cyclopentadiene dehydrogenation (CpH* → (Cp)* + H*) on Rh(211) | rev-vdW-DF2 | d(C–H) at the transition state for the bond being cleaved 1.54 Å | magnitude of the imaginary vibrational wavenumber at the saddle point, slab kept rigid 817 1/cm | q<sub>Bader</sub>(ads) at the TS -0.09 e | ΔZPE‡ (forward) -0.15 eV